Simulation summary

Q: What does r2SCAN+rVV10 give for the reaction O-H* + MoCl5 → O-MoCl4* + HCl at a full inhibitor layer of butanethiol (bound by BuSH + OH* → C4H9S* + H2O; 2.7 per nm²), less one molecule per cell, on non-crystalline TiO₂ with 4.1 surface OH groups per square nanometer (1.46 nm² cell) (remark: not checked against measurements; from a constrained structure, not a true saddle; one patch of a glass that a learned potential made; the true top may be higher)?
A: The transition-state energy relative to the separated reactants is -0.43 eV, the activation barrier from the adsorbed state is 1.39 eV and the transition-state energy difference between the inhibited and uninhibited surfaces (inhibited − uninhibited, each at its best site) is 0.55 eV.